DFT results

Calculations on CaSnTe2 in No. 1 with optB88-vdW yield a volume of 33.6 Å³ per atom.

Calculations on CdIr2Sn2 in No. 164 with MACE-MPA-0 (machine-learned potential) yield a lowest optical phonon at the zone centre (negative if imaginary) of 74.40 cm⁻¹.

Calculations on Au6Cu in No. 123 with SevenNet-l3i5 (machine-learned potential) yield a lowest optical phonon at the zone centre (negative if imaginary) of 45.82 cm⁻¹.

With PET-MAD-S 1.6 (machine-learned potential), we obtain for AlIn3NP3 in No. 8 (under +2.4% shear between [100] and [010]) a lowest optical phonon at the zone centre (negative if imaginary) of 59.97 cm⁻¹.